DFT-r2SCAN run on orthorhombic Cl3 F1 H2 Rb2 in Fmm2, #42 finished: density of states effective mass for electrons = 0.47 mₑ, effective density of states at the conduction band edge at 300 K = 8e+18 cm⁻³, energy difference between the first and second conduction bands = 1.54 eV, mh* = 1.7 mₑ, mh* (DOS) = 3.8 mₑ, Nv at 300 K = 1.9e+20 cm⁻³
r²SCAN+rVV10 run on C16H6Cu2N16 in P21/c finished: density of states effective mass for electrons = 25 mₑ, effective density of states at the conduction band edge at 300 K = 3.1e+21 cm⁻³, spacing of the two lowest conduction bands in the spin channel of the CBM = 0.00 eV, mh* = 30 mₑ, mh* (DOS) = 11 mₑ, Nv at 300 K = 9.2e+20 cm⁻³